* AsIn (P4/mmm, tetragonal): PBE+D3 density of states within about 0.2 eV of the Fermi level 0.520 states/eV per atom, mean Fermi velocity 10.77 10⁵ m/s
* PtSe4Sn, freestanding sheet, +0.5% biaxial strain in its plane: HSE06@PBE computed smallest direct gap 1.881 eV
* Ni2Si (Pnma): r2SCAN density of states within about 0.4 eV of the Fermi level 0.399 states/eV per atom
* TiVO4 (P-421m): PBEsol density of states within about 0.4 eV of the Fermi level 0.395 states/eV per atom, spin polarisation near the Fermi level 81.15 %, largest spin moment on one atom 0.925 μB
* S3SeTi2, freestanding sheet: PBE electron affinity 5.92 eV
* GeHgNi2 (Fm-3m, cubic): PBEsol (remark: doubtful: the cell is unstable against strain in DFT) elastic constant C11 169.7 GPa, elastic constant C12 141.7 GPa, elastic constant C44 -32.55 GPa
* Al4GaSb5 (Imm2, orthorhombic): LDA formation energy -0.13 eV per atom
* CrN3Ti2 (P-3m1, trigonal): PET-OMat-S (machine-learned potential) bulk modulus 237 GPa
* B3GaN2P2 (Pmm2, orthorhombic): WC (remark: doubtful: it includes the strain energy of another functional's geometry) formation energy -0.15 eV per atom
* Rh2O3(II)-type In2O3, +0.5% biaxial strain in the (001) plane: PBE0@PBE computed smallest direct gap 3.092 eV; vs lab value: unstrained In2O3 (bixbyite, Ia-3): band gap 2.9 eV (direct)
* Heusler AlMn2V: PBEsol (remark: doubtful; without LO-TO splitting) highest zone-center phonon 383 cm⁻¹
* HfN5Ti4 (R-3m, rhombohedral), +2% biaxial strain in the (0001) plane, other dimensions held: PBEsol density of states within about 0.2 eV of the Fermi level 0.427 states/eV per atom, energy relative to the unstrained cell 15.29 meV/atom, mean in-plane stress, positive in tension 12.37 GPa